Calculated properties

1. Ca5Pb3 in P63/mcm: PBE formation energy from the elements -0.53 eV/atom
2. Y9Zr4Rh4Sb13 in Imm2: PBEsol formation energy from the elements -1.10 eV/atom
3. Li4Fe3VO8 in Cmm2: r²SCAN+U formation energy from the elements -2.08 eV/atom
4. Tl2SiCl6 in Fm-3m: r²SCAN+rVV10 formation energy from the elements -1.34 eV/atom
5. Th2PaO6 in P-3m1: r2SCAN formation energy from the elements -4.06 eV/atom
6. Li3NbO4 in P63/mmc: r2SCAN formation energy from the elements -2.62 eV/atom
7. LuCrF5 in P4/mmm: r²SCAN+U formation energy from the elements -3.58 eV/atom
8. Sr2CaBr6 in Pnnm: r²SCAN+rVV10 formation energy from the elements -2.35 eV/atom
9. ZnMnCrO4 in C2221: r2SCAN formation energy from the elements -2.12 eV/atom
10. LiW6Ge in Pm-3: r2SCAN formation energy from the elements 0.25 eV/atom
11. double perovskite Ba2YSbO6: PBE formation energy from the elements -2.66 eV/atom
12. GdPaO4 in I41/amd: r2SCAN formation energy from the elements -3.97 eV/atom
13. La2S3 in Pnma: r2SCAN formation energy from the elements -2.52 eV/atom; vs experimental value: formation enthalpy = -2.4545 eV/atom (rhomb, 298 K)
14. LaMn2Ge2 in I4/mmm: r²SCAN+rVV10 formation energy from the elements -0.66 eV/atom
15. CePtSi in P63/mmc: r2SCAN formation energy from the elements -1.19 eV/atom
16. GdIr3 in R-3m: r2SCAN formation energy from the elements -0.61 eV/atom
17. NaBiTi2O6 in P4mm: r2SCAN formation energy from the elements -2.61 eV/atom
18. Cs3TlTeS in P21/m: optB86b-vdW formation energy from the elements -0.94 eV/atom
19. ordered CaSe0.25S0.75 in P2/c: r²SCAN+rVV10 formation energy from the elements -2.44 eV/atom
20. HoOCl in P4/nmm: PBE formation energy from the elements -3.09 eV/atom; vs experimental value: formation enthalpy = -239.2 kcal/mol (298 K)
21. LiMnFeCl6 in Pnn2: r²SCAN+U formation energy from the elements -1.45 eV/atom
22. Na2(N3)I in P21/c: r2SCAN formation energy from the elements -0.56 eV/atom
23. CoPtI6 in C2: r²SCAN+U+rVV10 formation energy from the elements -0.23 eV/atom
24. CuMgAlCl6 in P1: r²SCAN+rVV10 formation energy from the elements -1.67 eV/atom
25. Li4MnN5 in P-3: PBE formation energy from the elements -0.29 eV/atom
26. C10H10O2S2 in P-1: r²SCAN+D4 formation energy from the elements -0.14 eV/atom
27. BaCuTe2 in P4/nmm: PBE formation energy from the elements -0.86 eV/atom
28. RbNbO3 in Pm-3m: r²SCANh formation energy from the elements -2.68 eV/atom
29. KLi(N3)2 in C2/c: r2SCAN formation energy from the elements -0.17 eV/atom
30. Mg3Sb2 in Ia-3: r²SCAN+rVV10 formation energy from the elements -0.49 eV/atom; vs experimental value: Mg3Sb2 (P-3m1): formation enthalpy = -68.1 kcal/mol
31. BeVO2(AsO4) in Cc: r2SCAN formation energy from the elements -2.12 eV/atom
32. BaNiN in Pnma: r2SCAN formation energy from the elements -0.59 eV/atom